Computed values

## BrCl2IMn2 (space group Cm), In_Mn center (next to 3 Br and 3 Cl), site fraction 1/8
rVV10 results
substitution energy: 0.47 eV

## Ca2P3Rh7Sc (space group I-4m2), Ti_Ca center, site fraction 1/4
r²SCAN results
substitution energy: 0.87 eV